HSE06 run on Ca3Ge0.619Sn0.381O in Pm-3m, random alloy finished: computed E_g bowing factor = 0.01 eV
HSE06 run on Pb₀.₉₃₃Cd₀.₀₆₇S in Fm3̄m, No. 225, random alloy finished: computed E_g bowing factor = 0.44 eV
HSE06 run on Pb₀.₈₈₉Mg₀.₁₁₁Se in Fm3̄m, No. 225, random alloy finished: computed E_g bowing factor = 1.55 eV
HSE06 run on BiSbMgO₆ in P4₂/mnm, No. 136, random alloy finished: computed E_g bowing factor = 1.56 eV
HSE06 run on CdGe0.75Si0.25As2 in I-42d, random alloy finished: computed E_g bowing factor = 0.12 eV
HSE06 run on Cu2HgGe0.267Sn0.733S4 in I-42m, random alloy finished: computed E_g bowing factor = 0.04 eV
HSE06 run on Lu₀.₅Ho₁.₅Ge₂O₇ in P4₁2₁2, No. 92, random alloy (remark: 4f levels left out) finished: computed E_g bowing factor = 0.02 eV